PBE0-D3(BJ) gives gaseous CoCp(CO)(NH3) (remark: a ground state's spin is unsure) a min. d(Co-C) (central atom–ligand) of 1.784 Å, a maximum Co-C distance between the central atom and its ligands of 2.263 Å, a Co-N bond distance, center to ligand of 2.185 Å, an intrinsic atomic orbital charge on the central Co of 0.85 e and a QTAIM atomic charge q(Co) at the central atom of 0.78 e.
ωB97X-D3(BJ) predicts that gaseous Co(CO)2(NO)(PH3)⁺ (doublet, cation of: dicarbonyl(nitrosyl)(phosphine)cobalt) has a shortest center-to-ligand Co-C distance of 1.937 Å, a maximum Co–C distance (central atom to ligand) of 1.964 Å, a Co-N internuclear distance of 1.810 Å, a Co-P internuclear distance of 2.345 Å, a C–Co–C valence angle of 98 ° and a minimum C-Co-N angle of 100 °.
ωB97X-D3(BJ) predicts that gaseous CoCp(CO)(N2) (name: carbonyl(cyclopentadienyl)(dinitrogen)cobalt) (remark: a ground state's spin is unsure) has a shortest center-to-ligand Co-C distance of 1.755 Å, a maximum Co–C distance (central atom to ligand) of 2.115 Å, a Co–N interatomic distance (central atom to ligand) of 1.817 Å, a ∠C–Co–Cp of 132 °, a C–Co–N interatomic angle of 96 ° and a ∠(Cp_cent–Co–N) of 132 °.
PBE0-D3(BJ) gives gaseous CoCp(CO)2 a min. d(Co-C) (central atom–ligand) of 1.723 Å, a maximum Co-C distance between the central atom and its ligands of 2.095 Å, an intrinsic atomic orbital charge on the central Co of 0.65 e and a QTAIM atomic charge q(Co) at the central atom of 0.60 e.
ωB97X-D3(BJ) gives gaseous Co(CO)3⁺ (triplet, cation of: tricarbonylcobalt) a shortest center-to-ligand Co-C distance of 1.980 Å, a maximum Co–C distance (central atom to ligand) of 1.985 Å, a narrowest C–Co–C angle of 102 ° and a widest angle at cobalt between two Co–C bonds of 155 °.
PBE0-D3(BJ) predicts that gaseous Co(MeCp)2 (remark: a ground state's spin is unsure) has a min. d(Co-C) (central atom–ligand) of 2.079 Å, a maximum Co-C distance between the central atom and its ligands of 2.129 Å, an intrinsic atomic orbital charge on the central Co of 0.92 e and a QTAIM atomic charge q(Co) at the central atom of 0.74 e.
ωB97X-D3(BJ) gives gaseous CoCp(CO)2⁻ (doublet, anion of: dicarbonyl(cyclopentadienyl)cobalt) a shortest center-to-ligand Co-C distance of 1.787 Å, a maximum Co–C distance (central atom to ligand) of 2.330 Å, a C–Co–C valence angle of 98 ° and a ∠C–Co–Cp of 131 °.